First-principles data

one-shot HSE06 on r2SCAN+rVV10 orbitals and geometries run on a free-standing (011) film of 8 cation layers cut from non-polar orthorhombic (Pbcn) HfO2, indexed on a 4.9 × 5.7 × 5.2 Å cell, bare (remark: this method missed its lab check; the k-mesh can miss a band edge) finished: mean bulk-based ionization potential (IP) of the top and bottom surfaces = 8.77 eV
one-shot HSE06 on r2SCAN+rVV10 orbitals and geometries run on substrate-free ZrO2 film 5 cation layers thick, cut parallel to the (-111) plane of the monoclinic P21/c crystal, with 3 NH3 taken up on each face per 44 Å² cell (remark: not checked against measurements; sensitive to the arrangement of H; the k-mesh can miss a band edge) finished: ionisation energy I (mean of top and bottom faces) = 5.23 eV, electron affinity averaged over both surfaces = 0.76 eV, computed band-gap energy (counting any surface states) = 4.47 eV